Calculated properties

Ni₆OF₁₁ (space group Cm, No. 8) by r2SCAN+U shifted to the HSE06 gap -> optical absorption edge at 1 μm⁻¹ (direct transitions only) 3.45 eV, calculated absorption onset relative to the band gap 0.53 eV, optical absorption edge at 10 μm⁻¹ (direct transitions only) 3.58 eV, α_dir(589 nm) 0.00 per μm, maximum theoretical PV efficiency for a 0.5-micrometer-thick absorber (direct absorption only) 1.3 %
Ba2NiPtO6 (space group P-3m1) by r2SCAN+U -> E_form -1.84 eV/atom
TiPd₄In₃ (space group P4/mmm, No. 123) by r2SCAN meta-GGA -> B_0 141 GPa
ScMg2Ga3 (space group P4/mmm) by r2SCAN meta-GGA -> ρ × λ (worst axis) 14.8 ×10⁻¹⁶ Ω m²
Sr₃GaP₃ (space group Pnma, No. 62) by r2SCAN+rVV10 -> electron density-of-states effective mass 0.66 m_e, conduction band effective density of states N_c at 300 K 1.3e+19 cm^-3, energy difference between the first and second conduction bands 0.02 eV, hole effective mass m_h* 0.58 m_e, hole DOS mass m_dh 0.85 m_e, hole effective density of states (Nv) at 300 K 2e+19 cm^-3
BaPaAs₂ (space group R3̄m, No. 166) by r2SCAN+rVV10 -> Pa–As nearest-neighbor distance 2.93 Å, Ba–As nearest-neighbor distance 3.31 Å
Ca₄IrZn₃ (space group Pmm2, No. 25) by r2SCAN meta-GGA -> spectral width of the hyperbolic regime 0.00 eV, average interband ε₂ between 800 and 2500 nm 31
LiMnAs (space group P4/nmm) by r2SCAN meta-GGA -> ∂E_g/∂p -43.4 meV/GPa, calculated derivative of the band gap with respect to ln V 2.08 eV, calculated volume deformation potential of the minimum direct band gap 2.13 eV, logarithmic volume derivative of the magnetic moment 0.29, hydrostatic bulk modulus 48.0 GPa
Lu2O2(CO3) (space group Cmcm) by r2SCAN meta-GGA -> 2p-projected electron count per O site in the occupied bands 4.8, barycentre of the filled part of the O 2p band referenced to the valence band edge E_v -2.84 eV
Hf₄N₃ (space group C2/m, No. 12) by r2SCAN meta-GGA -> calculated band gap E_g 0.00 eV
C14H32Gd2O28 (space group P-1) by r2SCAN+rVV10 shifted to the HSE06 gap -> principal refractive index at 589 nm (46° from a) 1.59, principal refractive index at 589 nm (45° from a) 1.60, principal refractive index at 589 nm (axis inclined 48° to c) 1.64
Cs₂NaZrI₆ (space group C2/m, No. 12) by r2SCAN+rVV10 shifted to the HSE06 gap -> long-wavelength index of refraction 1.97, high-frequency relative permittivity 3.89, n(589 nm) 1.95, static electronic birefringence 0.026, birefringence at 589 nm 0.110, optical absorption edge at 1 μm⁻¹ (direct transitions only) 1.47 eV
TiInBi (space group Fddd, No. 70) by r2SCAN meta-GGA -> magnetic moment 0.00 μB/atom
Pd₅PtSb₂ (space group Pbam, No. 55) by r2SCAN meta-GGA -> average Bader charge of Pd -0.17 e, average Bader charge of Pt -0.51 e, average Bader charge of Sb 0.69 e
Mg14MnSn (space group Amm2) by r2SCAN meta-GGA -> 3d-projected electron count per Mn site in the occupied bands 5.6, centre of gravity of the occupied Mn 3d states with respect to the Fermi energy -3.51 eV, 5s-projected electron count per Sn site in the occupied bands 1.8, centre of gravity of the occupied Sn 5s states with respect to the Fermi energy -7.59 eV, 5p-projected electron count per Sn site in the occupied bands 4.1, centre of gravity of the occupied Sn 5p states with respect to the Fermi energy -3.06 eV
TaCrNi₁₄ (space group P4/mmm, No. 123) by r2SCAN meta-GGA -> average Bader charge of Ta 1.33 e, average Bader charge of Cr 0.89 e, average Bader charge of Ni -0.16 e